DFT results

A Zn atom (neighbours O at 1.84, 1.90 and 1.95 Å; nearest metal In at 2.89 Å; 2.28 Å from the defect) at an O vacancy (charge +2; the missing O was bonded to 1 In, 1 Ga and 1 Zn; nearest metals Zn at 2.3 Å, In at 3.3 Å, Ga at 3.3 Å and In at 3.6 Å) in underdense amorphous InGaZnO4 of density 4.75 g/cm³ was studied in LAK ΔSCF on r²SCAN geometries (remark: not checked against measurements; a learned potential made the glass; without the cell's charged background, about 0.2 eV higher per unit of positive charge), where its ΔEB(Zn 2p) with respect to the pristine-film Zn average equals 0.66 eV.